clean m-HfO2(001), Si atom (bonded to 4 O, and to O of the surface) of intact adsorbed Si(OEt)4, surface coverage 0.95 nm⁻²; PBEsol ΔSCF on r2SCAN+rVV10 geometries (remark: its lab check passed, but had no case like this; the surface is metastable, as it has a lower form; partly dissociated, with a bond stretched by over 18%; at best metastable, as a reacted form is lower); core-level Si 2p3/2 binding energy (from the vacuum level of the adsorbate-free surface, calibrated to one measured line): 107.86 eV
cubic BAs in F-43m, H on As's site, neutral, H relaxed off the site; HSE06 (partly with r2SCAN force constants) + T-matrix (remark: not checked against measurements; from a small supercell, whose images affect the defect strongly); lowest resonant phonon-scattering frequency (sharp or broad, from the scattering phase shifts): 7.1 THz
amorphous In-Zn-O with In:Zn = 1:2, hydroxyl's H at interstitial H (charge -1; with two electrons trapped on metals); HSE06 on r2SCAN geometries (remark: such values missed their lab check, which had only other elements; a learned potential made the glass; most sites may ionize in a larger cell; most sites include a lasting rearrangement of the glass; most sites are probably less stable than at charge +1); size of the quadrupole coupling C_Q of ²H (mean over 29 sites): 0.248 MHz; size of the quadrupole coupling C_Q of ²H (lowest of 29 sites): 0.139 MHz; size of the quadrupole coupling C_Q of ²H (highest of 29 sites): 0.320 MHz; scatter (1σ) of the size of the quadrupole coupling C_Q of ²H (over 29 sites): 0.048 MHz; size of the quadrupole coupling C_Q of ²H (mean over the 5 sites where its O is bonded to 2 In and 1 Zn): 0.208 MHz; size of the quadrupole coupling C_Q of ²H (mean over the 4 sites where its O is bonded to 1 In and 1 Zn): 0.262 MHz
SiH3SiHSiH3 on Si/Ti-terminated Ti5Si3(0001); optB88-vdW//rev-vdW-DF2 (remark: the same calculation in rev-vdW-DF2 missed its lab check; the program warned about an electronic state); formation energy (against SiH4(g) and H2(g)): -2.63 eV
gas-phase ion-pair formation e⁻ + Cr(CO)4(CNMe) → Cr(CO)3(CNMe)⁻ + CO⁺ + e⁻, CNMe: methyl isocyanide; r2SCAN-D4//ωB97X-D3(BJ) (remark: not checked against measurements); thermochemical threshold energy at 0 K: 14.08 eV
amorphous Ga-Zn-O with Ga:Zn = 1:2, Zn atom (bonded to 4 O at 1.85 to 2.09 Å), defect-free quenched configuration #5; DFT-r2SCAN (remark: such values missed their lab check; a learned potential made the glass); quadrupole coupling C_Q of ⁶⁷Zn: 27.5 MHz; field-gradient asymmetry η: 0.76
gas-phase reaction Ru(C2H5)Cp(CO)2 + C6H5OH → Ru(OC6H5)Cp(CO)2 + C2H6, second reactant: a molecular model of a phenolic hydroxyl; surface modeled: an oxidised carbon mask, or a resist; transition-state theory with Eckart tunneling on PBE0-D3(BJ)//ωB97X-D3(BJ) (remark: not checked against measurements); log10 of the rate constant in cm³ molecule⁻¹ s⁻¹ (100 °C, high-pressure limit): -34.5; log10 of the rate constant in cm³ molecule⁻¹ s⁻¹ (200 °C, high-pressure limit): -30.7; log10 of the rate constant in cm³ molecule⁻¹ s⁻¹ (300 °C, high-pressure limit): -28.1; log10 of the rate constant in cm³ molecule⁻¹ s⁻¹ (400 °C, high-pressure limit): -26.3
adsorbed Zn6 cluster on the basal plane of monolayer 1T-SnS2, most stable cluster geometry obtained, surface reaction not included; rev-vdW-DF2 (remark: the same calculation in r2SCAN+rVV10 missed its lab check); energy per atom relative to the bulk metal: 0.45 eV; binding energy per atom against free atoms (positive if bound): 0.65 eV; energy to split into adsorbed clusters of 4 and 2 atoms: 0.08 eV; energy to split into adsorbed clusters of 3 and 3 atoms: 0.23 eV
bare Pt(111) slab, surface Pt atom (bonded to 9 Pt, and to Cl of the adsorbate; level with the adsorbate-free surface's top heavy atom; one of 5 alike) beside the adsorbed product of the step MoOCl4 → MoOCl3* + Cl*, surface coverage 0.94 nm⁻²; r2SCAN ΔSCF on r2SCAN+rVV10 geometries (remark: its lab check passed, but had no case like this; the program warned about the relaxation's electronic state; the product may have lower forms); core-level Pt 4f7/2 binding energy (from the Fermi level, calibrated to one measured line): 70.97 eV; core-level Pt 4f7/2 binding-energy shift (relative to the substrate's own line): -0.09 eV; initial-state part of the Pt 4f7/2 shift (relative to the substrate's own line): -0.19 eV; final-state (screening) part of the Pt 4f7/2 shift (relative to the substrate's own line): 0.10 eV
SiH2CH3 on Co/Si-terminated CoSi(100) in the presence of preadsorbed chlorine (8.5 × 10¹⁴ atoms/cm²), 1.17 nm² surface supercell; optB88-vdW//rev-vdW-DF2 (remark: the same calculation in rev-vdW-DF2 missed its lab check on clean surfaces; the surface itself rearranges; the layer rearranges into a higher form than its reference, and a lower one may exist); formation energy (against CH4(g), SiH4(g) and H2(g)): 0.51 eV; change in adsorption energy from the clean surface (positive if weaker): 1.37 eV
beta-Si3N4 in P6_3/m, B_{Si}–Hf_{Si} complex, charge 0, spin 1/2, about Cs symmetry, nucleus: Si with 4 N at 1.73 to 1.75 Å, 3.31 Å from the atom with the most spin, mean of 2 alike; DD-PBE0 on HSE06 geometries; net spin on the atom (in its Voronoi cell): 0.000 electrons
bixbyite In2O3, Mn_{In} defect, In site in a shell of 6 O, mean radius 2.19 Å, charge states +1 and 0 with net moments of 3 μB and 4 μB respectively, the +1 state being metastable; DD-r2SCAN (remark: the host also self-traps holes; such barriers missed their lab check, and real ones can be far lower); classical capture barrier from the configuration-coordinate curves (hole capture at charge 0): 0.14 eV; Marcus capture barrier (hole capture at charge 0): 0.04 eV
O-vacancy defect in a-In-Sn-Zn-O of metal composition In:Sn:Zn = 1:1:1 (atomic), average of 3 O sites with 2 In, 1 Sn and 1 Zn as nearest neighbors; DFT-HSE06 (remark: a learned potential made the glass; not checked against measurements); lowest single-hop barrier (charge +2, the vacancy moves): 0.57 eV
thermal ALD of TaN on N-terminated ε-TaN(10-11) from TaI5, then (CH3)2NNH2, doses: 10 Pa for 2 s then 100 Pa for 10 s, with 5 s purges; a mean-field microkinetic model on optB88-vdW//rev-vdW-DF2 (worse than guessing on published processes) (remark: this model missed its lab check; the model lacks some of a nitride's states, so a lack of growth may be false; no growth of TaN, with solid C favoured; that may be false, as this functional puts deposition too far uphill; the outcome rests on a by-product's vapour pressure, which is very unsure); net N growth per cycle (200 °C): 0.00 atoms/nm²; net Ta growth per cycle (200 °C): 0.00 atoms/nm²
CHF3 on 1 ML Cl-capped Si(111) (one Cl atop each top Si), associative (non-dissociative) adsorption at 0.87 nm⁻²; ωB97M-V//r2SCAN+rVV10 (remark: not checked against measurements); adsorption energy (negative if bound): -0.17 eV
amorphous multicomponent oxide with In, Ga and Zn cations in a mole ratio of 5:1:3, Zn atom (bonded to 3 O; 3.88 Å from the defect) at an O vacancy holding one H (charge -1; as H on metal; the missing O was bonded to 2 In, 1 Ga and 1 Zn; nearest metals Ga at 1.8 Å, In at 2.1 Å, In at 2.2 Å, Zn at 2.2 Å and In at 3.5 Å); LAK on r2SCAN geometries (remark: such values missed their lab check; a learned potential made the glass; it may ionize in a larger cell; metals trap two of the electrons, and in HSE06 such forms are almost never as stable as charge +1); quadrupole coupling C_Q of ⁶⁷Zn: 56.9 MHz
cubic Cu in Fm-3m, W randomly substituted for Cu, defect-to-lattice-site ratio 12.0:100; DFT-PBEsol; density: 10.9 g/cm³; volume change from the perfect crystal with as many sites (uncertain by 0.5 points or more): 5.8 %
amorphous In-Zn-O with In:Zn = 2:1, O atom (bonded to 3 In; to 3 In and 1 Zn without the defect; 2.39 Å from the defect) at interstitial H (charge -1; as H on metal; nearest metals In at 1.7 Å, Zn at 1.8 Å, In at 2.1 Å, In at 3.3 Å and In at 3.4 Å); HSE06 on r2SCAN geometries (remark: such values missed their lab check; a learned potential made the glass; usually not the lowest form at this charge); quadrupole coupling C_Q of ¹⁷O: 5.69 MHz
(101) surface of α-cristobalite SiO2 with NH2 at a coverage of 4.9 nm⁻², reacted CO (turned into CH2NO (with NH2 from the slab, on Si)), surface coverage 0.61 nm⁻²; r2SCAN on r2SCAN+rVV10 geometries (remark: one of several forms of this termination; the surface is metastable, as it has a lower form; other products may be lower); shift of the vacuum level by the adsorbate (relative to the adsorbate-free surface): 0.38 eV
IrO2 in P42/mnm, Au migration by the interstitial mechanism; DFT-r2SCAN (remark: a structure wasn't relaxed in its final electronic state); Bader charge of Au (in the lowest state): 0.66 e; magnetic moment of Au (in the lowest state): 0 μB; relaxation volume (in the lowest state): 14.9 Å³; shortest Au-O distance (in the lowest state): 2.00 Å; shortest Au-Ir distance (in the lowest state): 2.46 Å
amorphous In-Zn oxide (In:Zn = 1:5), O atom (bonded to 2 In and 1 Zn at 1.86 to 2.17 Å), defect-free, quenched sample 6; DFT-r2SCAN (remark: such values missed their lab check; a learned potential made the glass); quadrupole coupling C_Q of ¹⁷O: 4.84 MHz; field-gradient asymmetry η: 0.40
bare Mo(110) slab, reacted SiI4 (split into Si (on Mo) and 4 × I (on Mo)), surface coverage 0.89 nm⁻²; r2SCAN on r2SCAN+rVV10 geometries (remark: other products may be lower); work function with the adsorbate: 4.12 eV
cubic GaAs in F-43m, Ti_Ga substitutional defect at a 90° Shockley partial with As core, Burgers vector 1/6⟨112⟩, line along ⟨110⟩, glide plane (111), core structure: glide set, with the double-period reconstruction, one defect per 16.0 Å of line; HSE06 on r2SCAN geometries (remark: not checked against measurements); most stable charge state (at the core, Fermi level at mid-gap): -1 e; most stable charge state (in the bulk, Fermi level at mid-gap): 0.00 e; transition level above the bulk valence band (+1/0, in the bulk): 0.29 eV; transition level above the bulk valence band (0/-1, in the bulk): 1.17 eV
amorphous multicomponent oxide with In, Ga and Zn cations in a mole ratio of 1:4:1, O atom (bonded to 2 Ga and 1 Zn; 3.31 Å from the defect) at an O vacancy holding two H (charge +2; as one H on metal and a hydroxyl; the missing O was bonded to 3 Ga; nearest metals Ga at 1.5 Å, Zn at 2.9 Å, Ga at 3.0 Å, Ga at 3.0 Å and Ga at 3.0 Å); DFT-r2SCAN (remark: such values missed their lab check; a learned potential made the glass; includes a lasting rearrangement of the glass); quadrupole coupling C_Q of ¹⁷O: 5.47 MHz; field-gradient asymmetry η: 0.45